[LAK on r²SCAN geometries] amorphous ternary oxide containing gallium and zinc in a mole ratio of 2 to 1, Zn atom (bonded to 4 O; to 5 O without the defect; 2.79 Å from the defect) at an O vacancy (charge +2; the missing O was bonded to 2 Ga and 1 Zn; nearest metals Ga at 2.1 Å, Zn at 2.1 Å, Ga at 2.5 Å, Zn at 2.8 Å and Ga at 3.1 Å) (remark: such values missed their lab check; a learned potential made the glass; includes a lasting rearrangement of the glass): quadrupole coupling C_Q of ⁶⁷Zn = 21.8 MHz